DFT results

rev-vdW-DF2 run on TiIrCuAl (space group F-43m) finished: electronic density of states near the Fermi level (within about 0.4 eV) = 0.656 states/eV per atom
HSE06 run on MAX-phase Ti2GaC, Sc atom occupying a Ti lattice site, 1 in 16 finished: electronic density of states near the Fermi level (within about 0.4 eV) = 0.285 states/eV per atom
r²SCAN run on Rh2AgSn4 (space group R-3m), Pt atom occupying a Rh lattice site, 1 in 8 finished: electronic density of states near the Fermi level (within about 0.4 eV) = 0.386 states/eV per atom
HISS run on Ba2AgZn4Ge3 (space group P-4m2), neutral Ag vacancy, 40-atom cell finished: electronic density of states near the Fermi level (within about 0.4 eV) = 0.214 states/eV per atom
PBEsol run on Rh2ZnSn4 (space group R-3m), neutral Sn interstitial, 28-atom cell finished: electronic density of states near the Fermi level (within about 0.4 eV) = 0.392 states/eV per atom
optPBE-vdW run on cupric chromite (space group I41/amd), Ag atom occupying a Cu lattice site, 1 in 4 finished: electronic density of states near the Fermi level (within about 0.4 eV) = 0.522 states/eV per atom, spin polarization near EF = 97.96 %, net spin magnetic moment per cell = 20 μB, largest local spin magnetic moment μ_spin = 2.607 μB
HSE06 run on Ti2W10AlCu3 (space group Fmm2) finished: electronic density of states near the Fermi level (within about 0.4 eV) = 0.732 states/eV per atom, formation energy referenced to the P-4m2 phases of TiW5Al2 and TiW5Cu2 = 14.34 meV atom⁻¹
HSE06 run on PtNi2B (space group Cmcm), neutral Pt antisite on the B site, 24-atom cell finished: electronic density of states near the Fermi level (within about 0.4 eV) = 0.470 states/eV per atom
HSE06 run on Ti2MoAlC2 (space group P63mc), Ga atom occupying an Al lattice site, 1 in 8 finished: electronic density of states near the Fermi level (within about 0.4 eV) = 0.258 states/eV per atom
LDA run on RuCo2NiAl4 (space group C2), Cu atom occupying a Ni lattice site, 1 in 4 finished: electronic density of states near the Fermi level (within about 0.4 eV) = 0.421 states/eV per atom, net spin magnetic moment per cell = 0.000 μB, largest local spin magnetic moment μ_spin = 0.001 μB
r²SCAN run on PdNi3Ga3Al (space group R3), neutral C interstitial, 32-atom cell finished: electronic density of states near the Fermi level (within about 0.4 eV) = 0.242 states/eV per atom
r²SCAN run on Y2Ru3CoSi4 (space group P-4m2), neutral Co antisite on the Ru site (site 3 of 3), 30-atom cell finished: electronic density of states near the Fermi level (within about 0.4 eV) = 0.421 states/eV per atom
PBEsol run on V2W (space group I4/mmm), Ti atom occupying a vanadium lattice site, 1 in 18 finished: electronic density of states near the Fermi level (within about 0.4 eV) = 1.184 states/eV per atom
OFR2 run on Mg2PtGaO6 (space group R3), Si atom occupying a Ga lattice site, 1 in 4 finished: electronic density of states near the Fermi level (within about 0.4 eV) = 0.386 states/eV per atom
r²SCAN run on V3WMn4 (space group Pmmm) finished: electronic density of states near the Fermi level (within about 0.4 eV) = 0.581 states/eV per atom
PBEsol+SOC run on LaRhBN (space group P4/nmm) finished: electronic density of states near the Fermi level (within about 0.4 eV) = 0.215 states/eV per atom
LDA run on beta1-Cu3Al (space group Fm-3m) finished: electronic density of states near the Fermi level (within about 0.4 eV) = 0.271 states/eV per atom
r2SCAN+rVV10 run on SnGe3Si (space group R3m), P substituting for Sn (site 1 of 2), 1 in 6 finished: electronic density of states near the Fermi level (within about 0.4 eV) = 0.158 states/eV per atom
MS-PBEl run on TiAl2 (space group P63/mmc) finished: electronic density of states near the Fermi level (within about 0.4 eV) = 0.446 states/eV per atom
HSE06 run on La3Cu2Zn7 (space group C2/m), Au atom occupying a Cu lattice site, 1 in 6 finished: electronic density of states near the Fermi level (within about 0.4 eV) = 0.514 states/eV per atom
rev-vdW-DF2 run on TiTaIr2Co4 (space group Pmm2), neutral Ta antisite on the Ti site, 32-atom cell finished: electronic density of states near the Fermi level (within about 0.4 eV) = 0.988 states/eV per atom
r²SCAN run on delta-AuSn (space group P63/mmc), Ag atom occupying an Au lattice site, 4.17% Ag (remark: doubtful) finished: electronic density of states near the Fermi level (within about 0.4 eV) = 0.411 states/eV per atom
HSE06 run on YbIr2 (space group Fd-3m) finished: electronic density of states near the Fermi level (within about 0.4 eV) = 0.530 states/eV per atom
HSE06 run on CuSbSnS4 (space group Imma), Ti atom occupying a Sn lattice site, 1 in 4 (remark: doubtful: the average over energy may be far from the value at the Fermi level itself, and can even change the other way) finished: electronic density of states near the Fermi level (within about 0.4 eV) = 0.122 states/eV per atom
PBEsol run on NbAu2 (space group P6/mmm), Zn atom occupying a Nb lattice site, 1 in 9 finished: electronic density of states near the Fermi level (within about 0.4 eV) = 0.411 states/eV per atom
HISS run on Ta2CrCo3 (space group R-3m), Fe atom occupying a Co lattice site, 1 in 12 finished: electronic density of states near the Fermi level (within about 0.4 eV) = 0.454 states/eV per atom
LDA run on YGa4Al (space group Pmma), neutral Al interstitial, 48-atom cell finished: electronic density of states near the Fermi level (within about 0.4 eV) = 0.356 states/eV per atom
HSE06 run on Mo3Al2C (space group P4132), Cu atom occupying a Mo lattice site, 1 in 12 finished: electronic density of states near the Fermi level (within about 0.4 eV) = 0.378 states/eV per atom
HSE06 run on Ge5Si4C (space group Imm2) (remark: doubtful: the average over energy may be far from the value at the Fermi level itself, and can even change the other way) finished: electronic density of states near the Fermi level (within about 0.4 eV) = 0.022 states/eV per atom
r²SCAN run on manganese tungsten oxide (space group P-1), Cu atom occupying a Mn lattice site, 1 in 6 finished: electronic density of states near the Fermi level (within about 0.4 eV) = 0.157 states/eV per atom, spin polarization near EF = -36.47 %, net spin magnetic moment per cell = 6.684 μB, largest local spin magnetic moment μ_spin = 4.291 μB
OFR2 run on Pd2Se3 (space group R-3c), neutral Pd antisite on the Se site, 30-atom cell finished: electronic density of states near the Fermi level (within about 0.4 eV) = 0.541 states/eV per atom
HSE03 run on CaZn2Ga3 (space group P6/mmm), Au atom occupying a Zn lattice site, 1 in 12 finished: electronic density of states near the Fermi level (within about 0.4 eV) = 0.305 states/eV per atom